According to r2SCAN+rVV10, Li3FeN2 (I-42d) has a magnetization M of 0.00 Bohr magnetons per atom.
At the r2SCAN+rVV10 level, orthorhombic ScLiSe2 (Cmme) shows a magnetization M of 0.00 Bohr magnetons per atom.
According to DFT (r2SCAN), tetragonal Ga2Ru3Ge3 (P-4n2) has a magnetization M of 0.00 Bohr magnetons per atom.
At the DFT (r2SCAN) level, tetragonal RhRuBaSb2 (P4/nmm) shows a magnetization M of 0.07 Bohr magnetons per atom.
According to DFT (r2SCAN), monoclinic FeSbO3 (P2/c) has a magnetization M of 0.00 Bohr magnetons per atom.
According to r2SCAN+rVV10, tetragonal CrCaCl4 (I4/mcm) has a magnetization M of 0.00 Bohr magnetons per atom.
At the DFT (r2SCAN) level, orthorhombic ZnCoGe (Fddd) shows a magnetization M of 0.00 Bohr magnetons per atom.
According to rev-vdW-DF2, triclinic barium hexafluorophosphate (Ba(PF6)2) (P-1) has a magnetization M of 0.00 Bohr magnetons per atom.
At the DFT (PBE) level, YbAuPb (F-43m) shows a magnetization M of 0.00 Bohr magnetons per atom.
According to DFT (PBE), hexagonal Cr3HC2O2 (P-6m2) has a magnetization M of 0.00 Bohr magnetons per atom.
At the r2SCAN+D4 level, orthorhombic IrGaI6 (F222) shows a magnetization M of 0.00 Bohr magnetons per atom.
At the r2SCAN+U+rVV10 level, hexagonal vanadium(III) chloride (VCl3) (P63/mcm) shows a magnetization M of 0.00 Bohr magnetons per atom.
At the HSEsol level, triclinic OsY4BrCl3 (P-1) shows a magnetization M of 0.00 Bohr magnetons per atom.
At the DFT (r2SCAN) level, tetragonal Al2BaGe4 (I4/mmm) shows a magnetization M of 0.00 Bohr magnetons per atom.
At the DFT (r2SCAN) level, rhombohedral U2CAs (R-3m) shows a magnetization M of 0.00 Bohr magnetons per atom.
At the DFT (r2SCAN) level, VNiAs (Pnma) shows a magnetization M of 0.00 Bohr magnetons per atom.
According to DFT (PBE), cubic AlTlO2 (Fd-3m) has a magnetization M of 0.00 Bohr magnetons per atom.
At the DFT (r2SCAN) level, orthorhombic NiPt2Ge (Fmmm) shows a magnetization M of 0.00 Bohr magnetons per atom.
According to r2SCAN+U, rhombohedral MnLa2PbO6 (R3) has a magnetization M of 0.00 Bohr magnetons per atom.
At the DFT (PBE) level, orthorhombic LuCN2Cl (Fmmm) shows a magnetization M of 0.00 Bohr magnetons per atom.
At the r2SCAN+rVV10 level, tetragonal La2BaSe4 (I-42d) shows a magnetization M of 0.00 Bohr magnetons per atom.
At the DFT (r2SCAN) level, Rb2TcOF4 (Cmc21) shows a magnetization M of 0.00 Bohr magnetons per atom.
At the r2SCAN+rVV10 level, trigonal Bi2BaO6 (P-31m) shows a magnetization M of 0.00 Bohr magnetons per atom.
According to DFT (r2SCAN), hexagonal Nb3CaO6 (P-62m) has a magnetization M of 0.00 Bohr magnetons per atom.
According to r2SCAN+D3, α-titanium nitride iodide (Pmmn) has a magnetization M of 0.00 Bohr magnetons per atom.
According to DFT (r2SCAN), hexagonal TiZrHf4 (P-6m2) (remark: the magnetic order is undecided) has a magnetization M of 0.04 Bohr magnetons per atom.
According to DFT (r2SCAN), rhombohedral OsRuLi2O6 (R3) has a magnetization M of 0.00 Bohr magnetons per atom.
At the DFT (r2SCAN) level, Re3Ni4Ir (P-6m2) shows a magnetization M of 0.23 Bohr magnetons per atom.
At the hybrid DFT (HSE06) level, monoclinic WAlO4 (C2/m) shows a magnetization M of 0.00 Bohr magnetons per atom.
At the r2SCAN+rVV10 level, tetragonal MnSrP (P4/nmm) shows a magnetization M of 0.00 Bohr magnetons per atom.
At the hybrid DFT (HSE06) level, Mg2BeP2 (I-42d) shows a magnetization M of 0.00 Bohr magnetons per atom.
At the r2SCAN+rVV10 level, trigonal Sc2Cs3Br9 (P-3m1) shows a magnetization M of 0.00 Bohr magnetons per atom.